Calculated properties

| Formula | Space group | Case | Functional | Remark | Formation energy [eV] |
|---|---|---|---|---|---|
| AuPd3La2As4 | P-4m2, tetragonal | neutral V_As (site 3 of 3), 30-atom cell, from the pure elements | DFT-PBEsol | - | 1.98 |
| Zr4ZnN3 | P63/mmc | neutral Zn interstitial, 48-atom cell, from the pure elements | DFT-r2SCAN | - | -1.16 |
| AlGa6P5As2 | Cm, monoclinic | neutral V_As (site 2 of 2), 42-atom cell, from the pure elements | PBEsol+D3(BJ) | doubtful: it includes the strain energy of another functional's geometry | 3.53 |
| RuRh3Al4 | Pmmm | neutral O interstitial, 32-atom cell, from the pure elements | MACE-MPA-0 (machine-learned potential) | - | 0.93 |
| AlTiZrSc | P4/nmm, tetragonal | neutral V_Zr, 32-atom cell, from the pure elements | PET-OMat-S (machine-learned potential) | - | 2.55 |
| MoZr3Si2 | Pmc2_1, orthorhombic | neutral V_Si (9-fold site), 24-atom cell, from the pure elements | r²SCAN+SOC | doubtful: it includes the strain energy of another functional's geometry | 3.25 |
| AlSeO4F | P-1 | neutral F interstitial, 28-atom cell, from the pure elements | DFT-HSE06 | - | 1.43 |
| SnScBa2O6 | Fm-3m, cubic | neutral Sn_i, 30-atom cell, from the pure elements | DFT-HSE06 | doubtful: it includes the strain energy of another functional's geometry | -1.04 |